Calculated properties

Nb2 Ru5 Ta1 [Pbam, #55] was studied in r2SCAN+SOC (remark: doubtful: it includes the strain energy of another functional's geometry), where its heat of formation equals -0.34 eV per atom.
Si1 Ta3 (110) [I-4, #82] (slab thickness = 14.4 Å) was studied in DFT (PBEsol), where its workfunction equals 3.93 eV.
Al1 V5 (100) [Cmmm, #65] (slab thickness = 4.3 Å) was studied in MACE-MPA-0 (machine-learned potential), where its surface energy σ equals 2.30 J/m².
Within PET-OMAD-S (machine-learned potential), ordered InAs0.5Sb0.5 [I-42d, #122] is found to have an average volume per atom of 31.3 Å³/atom.